Simulation summary

r2SCAN on HSE06 geometries gives $\mathrm{C_{O}}$-$\mathrm{C_{O}}$ in quartz (silica) (space group #154) (charge -1, spin 1/2, about C1 symmetry, nucleus: O with 2 Si at 1.59 to 1.63 Å, 3.66 Å from the atom with the most spin) (remark: in a test radical the isotropic part was over 25% off the all-electron value) a ¹⁷O Fermi contact term of -25.7 MHz and an anisotropic part b of the ¹⁷O hyperfine interaction (A∥ = a$_{iso}$ + 2b) of -1.81 MHz.
r2SCAN on HSE06 geometries predicts that $\mathrm{N_{i}}$ in sapphire (alumina) (charge +2, spin 1/2, about C1 symmetry, nucleus: O with 1 N at 1.33 Å and 3 Al at 1.90 to 2.13 Å, 1.33 Å from the atom with the most spin) (remark: a lower, rearranged state exists; in a test radical the isotropic part was over 25% off the all-electron value) has a ¹⁷O Fermi contact term of -17.7 MHz and an anisotropic part b of the ¹⁷O hyperfine interaction (A∥ = a$_{iso}$ + 2b) of -20.2 MHz.
HSE06 hybrid DFT gives $\mathrm{Hf_{i}}$ in monoclinic hafnium oxide (charge -1, spin 1/2, about C1 symmetry, nucleus: O with 4 Hf at 2.14 to 2.28 Å, 3.55 Å from the atom with the most spin) a ¹⁷O Fermi contact term of -4.93 MHz, an anisotropic part b of the ¹⁷O hyperfine interaction (A∥ = a$_{iso}$ + 2b) of -3.64 MHz, an e²qQ/h for ¹⁷O of 0.43 MHz, a η of 0.71, a site spin magnetisation (Voronoi-cell integration) of 0.044 electrons and a s contribution to the site's PAW-sphere spin magnetisation of 0.001 electrons.